formula & space group & functional & remark & mixing energy relative to BiSCl and BiSI in the P3m1 structure [meV/atom] \\
\hline
monoclinic Bi$_{2}$S$_{2}$ICl & Pm & SOGGA & doubtful: it includes the strain energy of another functional's geometry & 1.766 \\